Calculated properties

Compound  Space group  Method  Density of states within about 0.4 eV of the Fermi level [states/eV per atom]
CGe10Si5  P1, no. 1  GFN1-xTB (tight binding)  0.107
Hf2Mo3N6Zr  P-62m, no. 189  vdW-DF-C09  0.300